DFT results

r²SCAN+rVV10 run on GaGeTe3 (Cmc21) finished: DOS at the Fermi level = 0.46 per eV per atom
r²SCAN+rVV10 run on α-gold monoselenide finished: DOS at the Fermi level = 0.10 per eV per atom
r²SCAN+rVV10 run on Ba2PtSbN (P4/mmm, no. 123) finished: DOS at the Fermi level = 0.26 per eV per atom
DFT-r2SCAN run on Au2P3 (C2/m, no. 12) finished: DOS at the Fermi level = 0.015 per eV per atom
DFT-r2SCAN run on BaMg2ZnIn (I4mm, no. 107) finished: DOS at the Fermi level = 0.61 per eV per atom
DFT-r2SCAN run on Hf2Rh3Al (P-3m1, no. 164) finished: DOS at the Fermi level = 0.53 per eV per atom
DFT-r2SCAN run on BaAlSi2 (Pnma, no. 62) finished: DOS at the Fermi level = 0.19 per eV per atom
DFT-r2SCAN run on Ru2AlSi (Fm-3m, no. 225) finished: DOS at the Fermi level = 0.40 per eV per atom
DFT-r2SCAN run on AgAuNb2Se4 (P-3m1, no. 164) finished: DOS at the Fermi level = 0.13 per eV per atom
DFT-r2SCAN run on Y2NiIrSi4 (Amm2, no. 38) finished: DOS at the Fermi level = 0.38 per eV per atom
DFT-r2SCAN run on PdPt2Zn3 (P4/mmm) finished: DOS at the Fermi level = 0.20 per eV per atom
DFT-r2SCAN run on Nb5MnRu10B4 (P4/m, no. 83) finished: DOS at the Fermi level = 0.36 per eV per atom
DFT-r2SCAN run on Sc2Rh5InB2 (P4/mbm) finished: DOS at the Fermi level = 0.25 per eV per atom
DFT-r2SCAN run on YSc2Zn (Immm, no. 71) finished: DOS at the Fermi level = 1.06 per eV per atom
DFT-r2SCAN run on Sc4FePd3 (P4/mmm, no. 123) finished: DOS at the Fermi level = 0.70 per eV per atom
DFT-r2SCAN run on SmTiGe (I4/mmm, no. 139) finished: DOS at the Fermi level = 0.41 per eV per atom
DFT-r2SCAN run on Ag2Au7Ga2 (Immm, no. 71) finished: DOS at the Fermi level = 0.26 per eV per atom
DFT-r2SCAN run on La4Ni3Al16 (P4/mmm, no. 123) finished: DOS at the Fermi level = 0.26 per eV per atom
DFT-r2SCAN run on Co2IrPt3 (Cmmm, no. 65) finished: DOS at the Fermi level = 0.79 per eV per atom
DFT-r2SCAN run on Y3Ni4 (Cmcm) finished: DOS at the Fermi level = 0.70 per eV per atom
DFT-r2SCAN run on Ni6AlAs (P4/mmm, no. 123) finished: DOS at the Fermi level = 0.58 per eV per atom
DFT-r2SCAN run on Sc2Ti2CBi2 (I4/mmm, no. 139) finished: DOS at the Fermi level = 0.56 per eV per atom
DFT-r2SCAN run on MgAg3Zn2 (Cmmm, no. 65) finished: DOS at the Fermi level = 0.23 per eV per atom
DFT-r2SCAN run on Mn3Fe9Co (P1) finished: DOS at the Fermi level = 0.64 per eV per atom